Simulation summary

HSE06+D3 predicts that Cs4Ca3As2S2 (Cccm, No. 66) has a formation energy of -1.28 eV per atom. r²SCAN gives CaBe2Ge2-type ThNi2P2 a formation energy of -1.07 eV per atom. r²SCAN predicts that ScGa2Al (P-3m1) has a formation energy of -0.51 eV per atom. r²SCAN gives Lu2SiO5 (P21/c) a formation energy of -3.60 eV per atom. As measured, AlSb (F-43m) has a formation enthalpy of -50.2 kJ/mol. r2SCAN+rVV10 predicts that aluminium antimonide (P4_2/mnm, No. 136) has a formation energy of -0.15 eV per atom. r2SCAN+rVV10 predicts that Ta2ReP (I-42m, No. 121) has a formation energy of -0.53 eV per atom. r2SCAN+rVV10 gives CuInGeS4 (I-4, No. 82) a formation energy of -0.54 eV per atom. r²SCAN gives Zr3Ta2N6 (R-3m) a formation energy of -1.50 eV per atom. r²SCAN gives Cu3Hg3Be3Al2BTe12 (I-4) a formation energy of -0.23 eV per atom. Measurements on V5Ge3 (tetragonal, I4/mcm) find a formation enthalpy of -331.8 kJ/mol (298 K). r²SCAN predicts that V5Ge3 (P6_3/mcm, No. 193) has a formation energy of -0.38 eV per atom. r²SCAN predicts that Re2GaAlSi2 (P4mm, No. 99) has a formation energy of -0.43 eV per atom. r²SCAN predicts that La2Y2O5Se (P-3m1, No. 164) has a formation energy of -3.55 eV per atom.